Relaxed structures from a DFT study of a Si vacancy near the interface of pseudomorphic Si on Si0.75Ge0.25(001)

They can include metastable forms and reference structures, such as a clean host or a free molecule. Learned potentials proposed many of the starting structures, and made any amorphous part.

A periodic cell (Ge30Si209, charge -2), relaxed in HSE06:
239
Lattice="12.287 0 0 0 12.287 0 0 0 32.6992" pbc="T T T"
Si 7.981 0.601 0.677
Si 11.664 1.869 0.682
Si 3.057 3.059 0.701
Si 6.734 4.326 0.68
Ge 10.431 5.522 0.703
Si 1.838 6.744 0.699
Si 5.512 7.997 0.699
Ge 9.195 9.214 0.703
Ge 0.627 10.4 0.68
Si 4.303 11.67 0.708
Si 2.429 4.897 2.048
Si 6.165 6.168 2.043
Ge 0.016 0.027 2.075
Si 3.695 1.228 2.068
Ge 7.38 2.467 2.07
Si 11.073 3.666 2.093
Si 9.843 7.377 2.108
Si 1.244 8.558 2.097
Si 4.904 9.83 2.077
Si 8.55 11.081 2.075
Si 5.524 1.815 3.447
Si 0.613 4.317 3.444
Ge 4.292 5.551 3.423
Si 7.989 6.778 3.422
Si 6.736 10.454 3.448
Si 1.888 0.618 3.452
Si 9.254 3.06 3.462
Si 11.693 7.969 3.461
Si 3.073 9.224 3.452
Ge 10.405 11.679 3.482
Si 6.158 0.011 4.824
Ge 8.626 4.93 4.836
Si 0.018 6.139 4.837
Si 3.659 7.395 4.824
Si 7.378 8.604 4.772
Si 11.089 9.805 4.809
Si 2.506 11.083 4.807
Si 9.822 1.263 4.878
Ge 1.236 2.463 4.853
Ge 4.929 3.665 4.861
Si 7.976 0.659 6.205
Si 6.787 4.3 6.246
Si 10.496 5.524 6.231
Si 1.855 6.751 6.202
Ge 5.548 7.967 6.186
Ge 9.237 9.176 6.185
Ge 0.642 10.472 6.201
Si 4.319 11.733 6.183
Si 11.656 1.851 6.252
Si 3.076 3.083 6.268
Si 0.025 0.041 7.621
Si 3.717 1.247 7.602
Si 7.396 2.476 7.601
Si 11.084 3.696 7.615
Si 2.475 4.933 7.597
Si 6.164 6.12 7.603
Si 9.838 7.326 7.594
Si 1.245 8.587 7.556
Ge 4.956 9.89 7.581
Ge 8.648 11.097 7.598
Si 8.008 6.724 8.949
Si 1.876 0.649 8.964
Si 5.559 1.882 8.961
Si 9.239 3.076 8.972
Si 0.646 4.319 8.972
Si 4.327 5.508 8.956
Ge 11.689 8.002 8.974
Ge 3.06 9.24 8.973
Si 6.807 10.466 8.983
Si 10.506 11.707 9.008
Si 1.295 2.492 10.326
Si 4.943 3.698 10.346
Si 8.607 4.91 10.326
Si 2.433 11.104 10.343
Ge 6.221 0.042 10.362
Si 9.865 1.255 10.35
Si 0.062 6.147 10.352
Ge 3.727 7.348 10.377
Ge 7.427 8.597 10.356
Si 11.093 9.87 10.382
Ge 11.738 1.856 11.736
Si 3.102 3.106 11.715
Si 6.787 4.314 11.705
Ge 10.46 5.587 11.711
Si 0.651 10.453 11.735
Ge 4.299 11.697 11.73
Si 8.085 0.645 11.772
Si 1.858 6.756 11.759
Si 5.587 7.96 11.759
Si 9.274 9.261 11.758
Si 3.679 1.277 13.092
Si 7.435 2.504 13.077
Si 2.506 4.931 13.106
Si 6.197 6.132 13.111
Si 9.856 7.432 13.126
Si 1.295 8.624 13.092
Si 8.687 11.082 13.144
Si 0.046 12.264 13.118
Ge 11.125 3.754 13.182
Ge 4.964 9.811 13.152
Si 1.878 0.6 14.447
Ge 5.568 1.863 14.459
Si 9.218 3.133 14.489
Si 0.722 4.393 14.548
Si 4.342 5.545 14.461
Si 8.029 6.782 14.47
Ge 11.729 8.056 14.515
Si 3.086 9.208 14.521
Si 6.851 10.461 14.501
Si 10.541 11.647 14.527
Ge 9.838 1.248 15.836
Ge 1.27 2.459 15.842
Si 4.952 3.73 15.846
Si 3.747 7.362 15.848
Si 7.462 8.615 15.847
Si 2.466 11.08 15.836
Si 6.169 12.275 15.846
Si 8.653 4.97 15.857
Ge 0.17 6.26 16.019
Si 11.221 9.881 15.991
Si 7.975 0.602 17.211
Si 11.681 1.869 17.226
Si 3.134 3.078 17.21
Si 6.796 4.337 17.193
Si 10.489 5.58 17.243
Si 5.586 8.023 17.161
Si 9.301 9.224 17.214
Si 4.321 11.643 17.163
Si 0.842 10.381 17.411
Si 2.064 6.974 17.467
Si 12.276 0.001 18.52
Si 3.681 1.196 18.523
Si 7.367 2.463 18.533
Si 2.511 4.921 18.544
Si 6.176 6.177 18.538
Si 4.643 9.724 18.51
Si 8.535 11.023 18.547
Si 11.07 3.71 18.561
Si 9.99 7.439 18.614
Si 2.219 8.91 19.218
Si 6.596 10.375 19.808
Si 1.81 0.608 19.882
Si 5.515 1.821 19.873
Si 9.21 3.07 19.885
Si 0.634 4.332 19.891
Si 4.326 5.526 19.907
Si 8.047 6.788 19.872
Si 11.962 8.085 19.88
Si 10.414 11.642 19.872
Si 3.473 7.441 21.001
Si 2.306 10.86 20.983
Si 9.797 1.202 21.215
Si 1.207 2.461 21.217
Si 4.905 3.662 21.225
Si 8.579 4.915 21.223
Si 12.255 6.167 21.234
Si 7.292 8.592 21.2
Si 11.016 9.789 21.223
Si 6.081 12.227 21.187
Si 5.365 7.977 22.433
Si 4.164 11.562 22.418
Si 7.932 0.578 22.544
Si 9.146 9.205 22.546
Si 0.567 10.443 22.54
Si 11.643 1.831 22.562
Si 3.046 3.055 22.567
Si 6.733 4.286 22.567
Si 10.419 5.515 22.567
Si 1.829 6.728 22.55
Si 3.629 1.147 23.835
Si 6.056 6.16 23.845
Si 4.849 9.803 23.847
Si 7.337 2.427 23.902
Si 11.023 3.67 23.916
Si 2.429 4.899 23.916
Si 9.78 7.365 23.899
Si 1.192 8.586 23.882
Si 8.558 11.041 23.91
Si 12.256 12.272 23.91
Si 5.472 1.792 25.214
Si 7.918 6.751 25.22
Si 11.637 7.978 25.243
Si 3.031 9.201 25.238
Si 6.694 10.422 25.225
Si 1.812 0.6 25.251
Si 9.178 3.045 25.26
Si 0.584 4.285 25.262
Si 4.269 5.513 25.254
Si 10.408 11.661 25.257
Si 9.8 1.212 26.619
Si 1.205 2.444 26.611
Si 4.881 3.65 26.581
Si 8.548 4.905 26.585
Si 12.251 6.136 26.604
Si 3.653 7.363 26.598
Si 7.329 8.589 26.589
Si 11.029 9.817 26.606
Si 2.43 11.043 26.602
Si 6.102 12.263 26.594
Si 6.719 4.272 27.947
Si 10.4 5.516 27.945
Si 9.178 9.204 27.949
Si 7.947 0.595 27.955
Si 11.65 1.832 27.966
Si 3.05 3.062 27.959
Si 1.814 6.752 27.955
Si 5.497 7.972 27.951
Si 0.589 10.434 27.958
Si 4.268 11.661 27.962
Si 3.667 1.223 29.319
Si 7.344 2.44 29.314
Si 11.032 3.682 29.314
Si 2.439 4.911 29.309
Si 6.109 6.123 29.301
Si 9.796 7.36 29.302
Si 1.211 8.596 29.314
Si 4.896 9.815 29.308
Si 8.575 11.048 29.313
Si 12.273 12.278 29.316
Si 1.829 0.609 30.675
Si 5.507 1.836 30.683
Si 9.19 3.057 30.667
Si 0.601 4.299 30.664
Si 4.276 5.524 30.676
Si 7.952 6.746 30.655
Si 11.649 7.973 30.651
Si 3.064 9.203 30.669
Si 6.734 10.436 30.668
Si 10.427 11.671 30.662
Si 9.823 1.224 32.032
Si 1.22 2.459 32.027
Si 4.891 3.684 32.039
Si 8.561 4.905 32.008
Si 0.009 6.151 32.016
Si 3.674 7.368 32.042
Si 7.329 8.585 32.013
Si 11.043 9.819 31.992
Si 2.489 11.058 32.016
Si 6.133 12.278 32.034

A periodic cell (Ge30Si209), relaxed in HSE06:
239
Lattice="12.287 0 0 0 12.287 0 0 0 32.6992" pbc="T T T"
Si 7.988 0.603 0.677
Si 11.67 1.872 0.683
Si 3.068 3.06 0.702
Si 6.743 4.329 0.68
Ge 10.438 5.525 0.706
Si 1.848 6.746 0.701
Si 5.522 8.001 0.696
Ge 9.204 9.219 0.704
Ge 0.636 10.404 0.682
Si 4.312 11.673 0.707
Si 2.43 4.896 2.048
Si 6.167 6.169 2.042
Ge 0.013 0.027 2.076
Si 3.696 1.227 2.068
Ge 7.379 2.466 2.07
Si 11.071 3.666 2.094
Si 9.842 7.378 2.11
Si 1.244 8.557 2.098
Si 4.904 9.83 2.076
Si 8.547 11.08 2.076
Si 5.522 1.813 3.447
Si 0.609 4.317 3.443
Ge 4.291 5.549 3.422
Si 7.986 6.777 3.425
Si 6.731 10.45 3.45
Si 1.884 0.617 3.451
Si 9.249 3.059 3.463
Si 11.689 7.969 3.462
Si 3.07 9.222 3.451
Ge 10.4 11.678 3.483
Si 6.146 0.005 4.824
Ge 1.222 2.459 4.849
Ge 8.614 4.926 4.838
Si 0.006 6.135 4.838
Si 3.647 7.389 4.823
Si 7.364 8.598 4.777
Si 11.076 9.801 4.81
Si 2.493 11.079 4.804
Si 9.808 1.259 4.879
Ge 4.918 3.66 4.86
Si 7.96 0.653 6.207
Si 11.64 1.848 6.249
Si 6.772 4.292 6.248
Si 10.482 5.519 6.232
Si 1.841 6.745 6.201
Ge 5.531 7.953 6.19
Ge 9.222 9.172 6.188
Ge 0.627 10.469 6.199
Si 4.303 11.726 6.18
Si 3.06 3.078 6.262
Si 0.001 0.037 7.616
Si 3.689 1.239 7.595
Si 7.372 2.466 7.604
Si 11.063 3.689 7.615
Si 2.453 4.922 7.595
Si 6.136 6.101 7.611
Si 9.812 7.318 7.596
Si 1.222 8.579 7.551
Ge 4.931 9.879 7.576
Ge 8.624 11.091 7.601
Si 1.848 0.642 8.96
Si 5.523 1.874 8.955
Si 9.216 3.065 8.972
Si 0.625 4.308 8.971
Si 4.295 5.484 8.968
Si 7.978 6.712 8.951
Ge 11.666 7.994 8.971
Ge 3.033 9.23 8.967
Si 6.776 10.455 8.979
Si 10.484 11.702 9.008
Ge 6.171 0.032 10.348
Si 1.268 2.481 10.331
Si 8.568 4.892 10.325
Si 0.036 6.136 10.345
Si 2.392 11.092 10.333
Si 9.843 1.248 10.355
Si 4.895 3.666 10.368
Ge 3.69 7.335 10.371
Ge 7.385 8.584 10.354
Si 11.062 9.861 10.376
Si 8.034 0.642 11.741
Ge 11.721 1.849 11.749
Si 6.742 4.298 11.707
Ge 10.431 5.566 11.692
Si 9.237 9.248 11.742
Si 0.616 10.441 11.733
Ge 4.246 11.689 11.721
Si 3.055 3.062 11.759
Si 1.827 6.739 11.758
Si 5.539 7.95 11.759
Si 3.608 1.209 13.149
Si 7.393 2.482 13.067
Si 2.473 4.921 13.119
Si 6.151 6.122 13.106
Si 9.819 7.407 13.095
Si 1.251 8.607 13.087
Ge 4.892 9.808 13.139
Si 8.61 11.077 13.096
Si 0.011 12.244 13.129
Ge 11.1 3.755 13.188
Si 7.998 6.761 14.437
Ge 5.525 1.838 14.454
Si 9.181 3.121 14.468
Si 4.307 5.528 14.478
Ge 11.681 8.03 14.491
Si 3.027 9.181 14.534
Si 6.779 10.462 14.461
Si 10.444 11.674 14.461
Si 1.806 0.502 14.553
Si 0.701 4.394 14.571
Ge 9.787 1.243 15.824
Si 4.939 3.712 15.838
Si 8.627 4.955 15.825
Si 7.387 8.605 15.765
Si 6.108 12.249 15.839
Ge 1.244 2.445 15.859
Si 3.718 7.364 15.865
Si 11.019 9.871 15.87
Si 2.337 10.909 16
Ge 0.155 6.292 16.056
Si 5.593 7.982 17.128
Si 9.164 9.228 17.145
Si 7.925 0.599 17.2
Si 11.645 1.852 17.214
Si 3.127 3.083 17.202
Si 6.788 4.318 17.175
Si 10.457 5.558 17.212
Si 4.258 11.623 17.187
Si 2.089 7.015 17.543
Si 0.429 10.249 17.456
Si 3.687 1.208 18.53
Si 7.365 2.464 18.529
Si 11.058 3.704 18.55
Si 6.171 6.151 18.519
Si 9.821 7.424 18.505
Si 4.92 9.771 18.495
Si 8.564 11.051 18.529
Si 2.528 4.926 18.564
Si 12.228 12.28 18.552
Si 11.741 8.259 19.593
Si 2.996 8.899 19.559
Si 1.823 0.58 19.851
Si 5.533 1.815 19.876
Si 9.206 3.089 19.879
Si 0.641 4.333 19.857
Si 4.373 5.471 19.909
Si 8 6.78 19.876
Si 6.734 10.416 19.877
Si 10.381 11.719 19.898
Si 0.056 6.309 21.039
Si 2.401 10.872 21.017
Si 9.793 1.26 21.242
Si 1.23 2.453 21.203
Si 4.953 3.64 21.246
Si 8.613 4.94 21.214
Si 3.71 7.331 21.181
Si 7.369 8.598 21.228
Si 11.036 9.861 21.18
Si 6.129 12.255 21.215
Si 10.5 5.612 22.467
Si 1.847 6.77 22.515
Si 0.613 10.427 22.508
Si 4.237 11.577 22.457
Si 7.962 0.608 22.578
Si 11.672 1.854 22.555
Si 3.071 3.055 22.557
Si 6.784 4.294 22.58
Si 5.525 7.982 22.555
Si 9.216 9.213 22.554
Si 3.66 1.165 23.85
Si 7.374 2.451 23.927
Si 11.081 3.739 23.856
Si 2.445 4.917 23.882
Si 6.138 6.138 23.908
Si 9.842 7.378 23.895
Si 1.228 8.6 23.886
Si 4.901 9.819 23.894
Si 8.606 11.056 23.91
Si 0.012 12.279 23.879
Si 1.839 0.604 25.248
Si 5.505 1.81 25.227
Si 9.238 3.092 25.233
Si 0.616 4.309 25.25
Si 4.286 5.526 25.245
Si 7.993 6.755 25.246
Si 6.75 10.438 25.247
Si 10.459 11.67 25.247
Si 11.68 7.989 25.253
Si 3.063 9.211 25.251
Si 9.85 1.24 26.591
Si 1.229 2.457 26.597
Si 4.896 3.666 26.582
Si 8.6 4.912 26.603
Si 0 6.146 26.61
Si 3.68 7.369 26.603
Si 7.373 8.597 26.599
Si 11.064 9.83 26.608
Si 2.456 11.055 26.607
Si 6.14 12.28 26.602
Si 7.992 0.62 27.941
Si 6.745 4.285 27.941
Si 5.528 7.978 27.95
Si 11.681 1.846 27.962
Si 3.068 3.07 27.958
Si 10.441 5.526 27.961
Si 1.843 6.759 27.964
Si 9.215 9.218 27.957
Si 0.618 10.444 27.965
Si 4.298 11.669 27.962
Si 0.008 0.002 29.316
Si 3.686 1.23 29.317
Si 7.367 2.452 29.308
Si 11.059 3.687 29.322
Si 2.458 4.915 29.314
Si 6.132 6.13 29.302
Si 9.823 7.37 29.31
Si 1.233 8.602 29.319
Si 4.919 9.821 29.306
Si 8.603 11.067 29.307
Si 1.847 0.615 30.676
Si 5.527 1.843 30.677
Si 9.207 3.067 30.668
Si 0.621 4.303 30.673
Si 4.296 5.528 30.676
Si 7.972 6.754 30.656
Si 11.67 7.981 30.659
Si 3.085 9.209 30.671
Si 6.756 10.447 30.661
Si 10.448 11.682 30.663
Si 9.832 1.23 32.033
Si 1.232 2.46 32.032
Si 4.904 3.687 32.038
Si 8.573 4.911 32.01
Si 0.02 6.154 32.022
Si 3.686 7.37 32.042
Si 7.341 8.593 32.01
Si 11.054 9.826 31.994
Si 2.5 11.061 32.017
Si 6.144 12.283 32.031

A periodic cell (Ge30Si209, charge -2), relaxed in HSE06:
239
Lattice="12.287 0 0 0 12.287 0 0 0 32.6992" pbc="T T T"
Si 7.991 0.599 0.676
Si 11.675 1.867 0.681
Si 3.069 3.054 0.7
Si 6.744 4.323 0.679
Ge 10.442 5.521 0.705
Si 1.849 6.741 0.699
Si 5.521 7.994 0.697
Ge 9.206 9.215 0.704
Ge 0.637 10.399 0.682
Si 4.312 11.667 0.706
Si 2.431 4.892 2.046
Si 6.167 6.165 2.041
Ge 0.013 0.025 2.076
Si 3.695 1.225 2.068
Ge 7.38 2.464 2.069
Si 11.074 3.664 2.092
Si 9.845 7.377 2.109
Si 1.245 8.555 2.097
Si 4.904 9.827 2.076
Si 8.549 11.08 2.076
Si 5.519 1.819 3.445
Si 0.608 4.323 3.442
Ge 4.287 5.555 3.421
Si 7.985 6.783 3.422
Si 6.73 10.457 3.447
Si 1.88 0.625 3.452
Si 9.249 3.065 3.461
Si 11.688 7.976 3.463
Si 3.067 9.23 3.451
Ge 10.398 11.685 3.485
Si 6.141 0.014 4.822
Ge 8.613 4.935 4.835
Si 0.005 6.144 4.837
Si 3.644 7.398 4.821
Si 7.364 8.609 4.772
Si 11.075 9.81 4.813
Si 2.487 11.09 4.806
Si 9.805 1.269 4.88
Ge 1.215 2.469 4.853
Ge 4.912 3.669 4.858
Si 7.952 0.669 6.205
Si 6.766 4.311 6.241
Si 10.478 5.535 6.231
Si 1.836 6.765 6.201
Ge 5.527 7.976 6.182
Ge 9.217 9.187 6.188
Ge 0.621 10.489 6.206
Si 4.293 11.748 6.179
Si 11.63 1.867 6.256
Si 3.052 3.098 6.262
Si 12.282 0.061 7.626
Si 3.682 1.265 7.597
Si 7.361 2.487 7.598
Si 11.048 3.712 7.623
Si 2.446 4.945 7.596
Si 6.132 6.127 7.598
Si 9.81 7.335 7.595
Si 1.216 8.6 7.556
Ge 4.918 9.9 7.571
Ge 8.618 11.109 7.598
Si 7.971 6.733 8.943
Si 1.843 0.679 8.97
Si 5.513 1.912 8.955
Si 9.19 3.095 8.978
Si 0.613 4.34 8.973
Si 4.292 5.525 8.957
Ge 11.657 8.02 8.975
Ge 3.025 9.259 8.973
Si 6.762 10.48 8.969
Si 10.47 11.731 9.011
Ge 6.164 0.063 10.334
Si 1.261 2.525 10.341
Si 8.535 4.922 10.339
Ge 7.372 8.607 10.333
Si 2.389 11.126 10.338
Si 9.823 1.281 10.356
Si 4.893 3.721 10.359
Si 0.02 6.164 10.354
Ge 3.679 7.362 10.377
Si 11.051 9.892 10.379
Si 8.01 0.677 11.742
Ge 11.699 1.894 11.745
Si 3.056 3.155 11.748
Si 6.706 4.354 11.746
Ge 10.404 5.59 11.691
Si 9.21 9.279 11.724
Si 0.609 10.477 11.733
Ge 4.252 11.729 11.72
Si 1.811 6.778 11.765
Si 5.539 7.975 11.752
Si 0.009 0.009 13.115
Si 3.633 1.303 13.093
Si 7.37 2.518 13.077
Si 9.77 7.438 13.07
Si 1.236 8.645 13.09
Ge 4.915 9.833 13.121
Si 8.602 11.109 13.088
Ge 11.086 3.793 13.201
Si 2.448 4.983 13.159
Si 6.074 6.173 13.172
Si 7.966 6.787 14.449
Ge 11.635 8.018 14.446
Si 10.444 11.685 14.443
Si 1.839 0.649 14.463
Ge 5.501 1.907 14.48
Si 9.167 3.132 14.471
Si 3.053 9.233 14.495
Si 6.79 10.481 14.475
Si 0.658 4.474 14.604
Si 4.197 5.676 14.602
Si 6.124 0.005 15.838
Ge 9.81 1.251 15.82
Si 8.572 4.951 15.823
Si 7.393 8.623 15.813
Si 11.074 9.885 15.819
Si 2.426 11.086 15.801
Ge 1.24 2.518 15.86
Si 4.861 3.786 15.869
Ge 0.125 6.368 16.102
Si 3.488 7.52 16.059
Si 5.532 8.024 17.138
Si 7.956 0.594 17.196
Si 11.691 1.779 17.218
Si 6.741 4.332 17.18
Si 10.425 5.497 17.169
Si 9.249 9.19 17.16
Si 0.714 10.18 17.157
Si 4.271 11.69 17.166
Si 3.045 3.245 17.272
Si 1.562 7.759 17.916
Si 3.671 1.284 18.507
Si 7.364 2.461 18.517
Si 11.073 3.652 18.532
Si 2.362 5.202 18.545
Si 6.117 6.169 18.525
Si 9.841 7.328 18.529
Si 4.926 9.832 18.518
Si 8.615 11.023 18.515
Si 0.058 12.125 18.457
Si 11.87 7.832 19.638
Si 3.029 8.985 19.645
Si 1.854 0.534 19.831
Si 10.495 11.595 19.832
Si 5.532 1.815 19.867
Si 9.227 3.03 19.864
Si 0.65 4.254 19.873
Si 4.29 5.488 19.88
Si 7.984 6.735 19.86
Si 6.775 10.414 19.863
Si 11.159 9.682 21.07
Si 2.461 10.887 21.064
Si 9.853 1.16 21.186
Si 1.235 2.38 21.188
Si 4.928 3.651 21.215
Si 8.606 4.881 21.208
Si 12.283 6.091 21.192
Si 3.721 7.341 21.202
Si 7.386 8.567 21.215
Si 6.156 12.248 21.203
Si 8.009 0.561 22.546
Si 11.684 1.787 22.547
Si 3.074 3.014 22.541
Si 1.856 6.711 22.528
Si 9.292 9.15 22.488
Si 0.639 10.368 22.488
Si 4.281 11.573 22.48
Si 6.772 4.254 22.563
Si 10.455 5.487 22.556
Si 5.546 7.949 22.566
Si 3.686 1.147 23.857
Si 7.394 2.405 23.901
Si 11.067 3.637 23.898
Si 2.464 4.869 23.889
Si 6.158 6.101 23.91
Si 9.843 7.33 23.899
Si 1.244 8.552 23.884
Si 4.928 9.791 23.898
Si 8.647 10.992 23.866
Si 0.018 12.214 23.866
Si 1.849 0.562 25.232
Si 5.531 1.78 25.223
Si 0.624 4.261 25.248
Si 4.305 5.484 25.247
Si 11.688 7.949 25.248
Si 3.08 9.177 25.244
Si 6.787 10.4 25.23
Si 10.467 11.624 25.24
Si 9.229 3.027 25.259
Si 8.001 6.722 25.257
Si 9.848 1.183 26.604
Si 1.24 2.414 26.593
Si 4.921 3.632 26.585
Si 8.611 4.875 26.607
Si 0.008 6.107 26.605
Si 3.693 7.334 26.598
Si 7.383 8.566 26.604
Si 11.071 9.79 26.606
Si 2.467 11.02 26.6
Si 6.163 12.243 26.591
Si 6.758 4.261 27.95
Si 7.995 0.582 27.954
Si 11.687 1.813 27.959
Si 3.081 3.037 27.95
Si 10.45 5.496 27.961
Si 1.851 6.73 27.957
Si 5.535 7.954 27.95
Si 9.223 9.188 27.96
Si 0.626 10.416 27.958
Si 4.313 11.641 27.95
Si 3.698 1.202 29.311
Si 7.377 2.426 29.312
Si 11.069 3.659 29.32
Si 2.468 4.888 29.306
Si 6.14 6.11 29.304
Si 9.831 7.342 29.311
Si 1.24 8.577 29.314
Si 4.924 9.798 29.305
Si 8.608 11.035 29.316
Si 0.015 12.261 29.314
Si 1.855 0.596 30.671
Si 5.532 1.825 30.677
Si 9.215 3.049 30.669
Si 0.629 4.285 30.668
Si 4.3 5.511 30.674
Si 7.977 6.738 30.658
Si 11.675 7.964 30.657
Si 3.087 9.192 30.668
Si 6.757 10.427 30.666
Si 10.454 11.664 30.664
Si 9.838 1.216 32.033
Si 1.239 2.445 32.027
Si 4.908 3.673 32.036
Si 8.578 4.896 32.01
Si 0.026 6.139 32.018
Si 3.689 7.356 32.04
Si 7.344 8.578 32.014
Si 11.059 9.811 31.994
Si 2.503 11.047 32.015
Si 6.148 12.269 32.032

A periodic cell (Ge30Si209, charge -1, net moment 1 μB), relaxed in HSE06:
239
Lattice="12.287 0 0 0 12.287 0 0 0 32.6992" pbc="T T T"
Si 7.993 0.594 0.68
Si 11.676 1.862 0.685
Si 3.072 3.05 0.705
Si 6.747 4.319 0.684
Ge 10.444 5.516 0.708
Si 1.852 6.736 0.703
Si 5.525 7.99 0.701
Ge 9.208 9.209 0.708
Ge 0.64 10.394 0.685
Si 4.316 11.663 0.71
Si 2.438 4.888 2.05
Si 6.174 6.162 2.046
Ge 0.022 0.019 2.078
Si 3.704 1.219 2.07
Ge 7.387 2.459 2.073
Si 11.08 3.659 2.095
Si 9.851 7.371 2.112
Si 1.253 8.55 2.1
Si 4.912 9.822 2.079
Si 8.557 11.074 2.079
Si 5.53 1.809 3.449
Si 0.617 4.313 3.443
Ge 4.299 5.545 3.424
Si 7.996 6.774 3.427
Si 1.893 0.612 3.453
Si 9.259 3.055 3.464
Si 11.698 7.965 3.463
Si 3.079 9.218 3.454
Si 6.741 10.447 3.451
Ge 10.409 11.674 3.486
Si 6.158 0.004 4.827
Ge 1.233 2.457 4.85
Ge 8.626 4.924 4.839
Si 0.019 6.134 4.837
Si 3.66 7.387 4.824
Si 7.38 8.6 4.778
Si 11.09 9.8 4.813
Si 2.505 11.077 4.807
Si 9.82 1.258 4.881
Ge 4.929 3.658 4.862
Si 7.972 0.656 6.209
Si 6.784 4.294 6.248
Si 10.495 5.521 6.231
Si 1.853 6.748 6.2
Ge 5.547 7.959 6.188
Ge 9.238 9.177 6.193
Ge 0.64 10.471 6.204
Si 4.314 11.729 6.183
Si 11.654 1.848 6.251
Si 3.069 3.081 6.263
Si 0.019 0.041 7.622
Si 3.701 1.246 7.596
Si 7.384 2.47 7.606
Si 11.08 3.693 7.613
Si 2.468 4.929 7.595
Si 6.156 6.11 7.606
Si 9.832 7.321 7.596
Si 1.238 8.582 7.554
Ge 4.946 9.883 7.577
Ge 8.645 11.1 7.607
Si 8.001 6.715 8.95
Si 1.864 0.653 8.968
Si 5.532 1.884 8.955
Si 9.233 3.072 8.968
Si 0.639 4.319 8.97
Si 4.315 5.502 8.958
Ge 11.683 7.999 8.974
Ge 3.049 9.236 8.972
Si 6.794 10.46 8.976
Si 10.505 11.716 9.02
Ge 6.181 0.037 10.341
Si 1.287 2.501 10.332
Si 8.596 4.896 10.325
Ge 7.405 8.588 10.347
Si 2.412 11.1 10.336
Si 9.865 1.272 10.365
Si 4.92 3.693 10.355
Si 0.053 6.145 10.353
Ge 3.706 7.341 10.376
Si 11.081 9.867 10.379
Si 8.042 0.655 11.728
Si 3.078 3.113 11.74
Si 6.772 4.306 11.7
Ge 10.45 5.577 11.707
Si 9.252 9.254 11.74
Si 0.635 10.451 11.734
Ge 4.27 11.68 11.729
Ge 11.741 1.899 11.766
Si 1.842 6.75 11.767
Si 5.566 7.948 11.754
Si 3.659 1.263 13.089
Si 7.423 2.494 13.063
Si 2.499 4.949 13.146
Si 6.176 6.119 13.101
Si 9.825 7.417 13.103
Si 1.269 8.618 13.095
Si 8.605 11.088 13.075
Si 0.025 12.273 13.105
Ge 11.151 3.815 13.25
Ge 4.905 9.777 13.155
Ge 5.556 1.849 14.447
Si 8.003 6.773 14.447
Si 10.434 11.706 14.418
Si 1.857 0.597 14.452
Si 9.206 3.14 14.475
Si 4.342 5.56 14.487
Ge 11.692 8.036 14.492
Si 6.798 10.446 14.467
Si 3.056 9.101 14.559
Si 0.754 4.505 14.675
Ge 9.809 1.255 15.821
Si 4.942 3.708 15.828
Si 8.627 4.963 15.83
Si 7.379 8.594 15.806
Si 11.008 9.911 15.798
Si 2.443 11.023 15.802
Si 6.14 12.251 15.826
Ge 1.277 2.475 15.855
Si 3.591 7.234 15.971
Ge 0.216 6.46 16.244
Si 5.522 7.941 17.118
Si 0.576 10.43 17.136
Si 7.95 0.592 17.192
Si 11.675 1.849 17.206
Si 3.147 3.078 17.227
Si 6.785 4.312 17.175
Si 10.454 5.555 17.223
Si 9.205 9.207 17.164
Si 4.287 11.626 17.154
Si 1.049 8.356 18.199
Si 2.476 5.033 18.338
Si 3.705 1.185 18.512
Si 7.369 2.451 18.521
Si 11.064 3.693 18.546
Si 6.127 6.133 18.521
Si 9.759 7.362 18.55
Si 4.881 9.757 18.475
Si 8.565 11.028 18.523
Si 12.27 12.263 18.519
Si 2.954 9.033 19.658
Si 1.84 0.577 19.845
Si 0.689 4.316 19.783
Si 4.263 5.479 19.813
Si 11.646 7.947 19.817
Si 5.53 1.811 19.87
Si 9.214 3.051 19.872
Si 7.939 6.737 19.889
Si 6.71 10.398 19.855
Si 10.421 11.644 19.861
Si 2.412 10.932 21.092
Si 9.816 1.201 21.215
Si 1.228 2.45 21.169
Si 4.9 3.662 21.194
Si 8.586 4.891 21.219
Si 12.286 6.108 21.171
Si 3.651 7.322 21.151
Si 7.338 8.578 21.226
Si 11.049 9.792 21.188
Si 6.13 12.245 21.207
Si 11.677 1.823 22.538
Si 3.059 3.04 22.541
Si 10.448 5.5 22.543
Si 1.827 6.728 22.535
Si 5.48 7.957 22.537
Si 9.204 9.182 22.55
Si 0.605 10.403 22.53
Si 4.253 11.593 22.493
Si 7.973 0.575 22.561
Si 6.74 4.268 22.556
Si 3.66 1.17 23.863
Si 7.359 2.424 23.906
Si 11.053 3.658 23.9
Si 2.444 4.886 23.894
Si 6.119 6.117 23.894
Si 9.825 7.34 23.9
Si 1.218 8.568 23.896
Si 4.891 9.797 23.895
Si 8.598 11.024 23.909
Si 0 12.258 23.885
Si 1.833 0.585 25.248
Si 5.505 1.794 25.233
Si 7.973 6.73 25.245
Si 6.743 10.411 25.247
Si 9.208 3.041 25.253
Si 0.607 4.276 25.255
Si 4.284 5.499 25.252
Si 11.665 7.961 25.256
Si 3.056 9.189 25.255
Si 10.446 11.647 25.252
Si 9.83 1.204 26.61
Si 1.225 2.433 26.606
Si 4.901 3.647 26.592
Si 8.589 4.886 26.603
Si 12.28 6.119 26.611
Si 3.677 7.346 26.605
Si 7.366 8.573 26.603
Si 11.057 9.806 26.61
Si 2.45 11.035 26.608
Si 6.134 12.256 26.603
Si 7.979 0.59 27.957
Si 11.672 1.824 27.966
Si 3.068 3.049 27.962
Si 6.744 4.267 27.953
Si 10.433 5.504 27.96
Si 1.838 6.738 27.964
Si 5.524 7.959 27.955
Si 9.209 9.196 27.96
Si 0.613 10.424 27.965
Si 4.294 11.65 27.964
Si 3.687 1.211 29.321
Si 7.366 2.432 29.316
Si 11.057 3.668 29.324
Si 2.459 4.897 29.316
Si 6.132 6.114 29.309
Si 9.822 7.349 29.311
Si 1.233 8.584 29.319
Si 4.917 9.804 29.31
Si 8.599 11.041 29.317
Si 0.006 12.27 29.319
Si 1.847 0.599 30.678
Si 5.527 1.827 30.684
Si 9.208 3.05 30.672
Si 0.622 4.288 30.673
Si 4.296 5.514 30.68
Si 7.973 6.739 30.661
Si 11.67 7.965 30.659
Si 3.084 9.193 30.673
Si 6.753 10.428 30.669
Si 10.447 11.664 30.667
Si 9.837 1.216 32.036
Si 1.236 2.447 32.032
Si 4.907 3.674 32.042
Si 8.577 4.897 32.013
Si 0.024 6.141 32.023
Si 3.689 7.358 32.045
Si 7.345 8.578 32.017
Si 11.058 9.812 31.997
Si 2.503 11.048 32.019
Si 6.148 12.269 32.036
